DFT results

With HSE06-D3(BJ)//r²SCAN+rVV10, we obtain for a full inhibitor layer of pentanenitrile (bound by BuCN + H* → C5H10N*) on amorphous HfO$_{2}$ surface bearing 6.7 OH groups per nm² (surface cell area 1.19 nm², 3.3 molecules nm⁻²) (remark: r2SCAN+rVV10 missed its lab check on layers' densities and losses; one patch of a glass that a learned potential made; this layer may not form) a mean energy of reaction per molecule of -1.48 eV and a reaction energy for returning the most weakly bound molecule to the layer of -1.45 eV.
With HSE06-D3(BJ)//r²SCAN+rVV10, we obtain for a full inhibitor layer of butanethiol (bound by BuSH + OH* → C4H9S* + H2O) on amorphous SiO$_{2}$ surface bearing 4.1 OH groups per nm² (surface cell area 1.45 nm², 3.4 molecules nm⁻²) (remark: r2SCAN+rVV10 missed its lab check on layers' densities and losses; one patch of a glass that a learned potential made; the full layer is unfavourable at 200 °C and 100 Pa; the slab has a lower form; this layer may not form) a mean energy of reaction per molecule of 0.19 eV and a reaction energy for returning the most weakly bound molecule to the layer of 0.52 eV.